DFT results

Calculations on the Ti_Al defect at the Σ9 (221)[1-10] symmetric tilt GB in CsCl-type RuAl (with 1.25 solute atoms per square nanometre) with RPBE (remark: not checked against measurements; the solute's site lies off the boundary plane) yield a segregation energy from the same sort of site in bulk RuAl (negative if bound) at the most stable site of 0.05 eV.